We ran HSE06 on r2SCAN geometries on an In atom (with a share of the trapped electrons; neighbours O at 2.09, 2.23, 2.31 and 2.42 Å; nearest metal Zn at 2.79 Å; 1.69 Å from the defect) at an O vacancy holding one H (charge -1; as H on metal; the missing O was bonded to 2 In and 1 Zn; nearest metals Zn at 1.7 Å, In at 1.7 Å, In at 2.3 Å, Zn at 3.2 Å and In at 3.3 Å) in a-InGaZnO4 at a low density of 5.53 g/cm³ (remark: such values missed their lab check, which had only other elements; a learned potential made the glass; metals trap two of the electrons, and in HSE06 such forms are almost never as stable as charge +1) and found that its ¹¹⁵In quadrupolar coupling constant C_Q is -249 MHz and its asymmetry parameter η of the electric field gradient tensor is 0.58.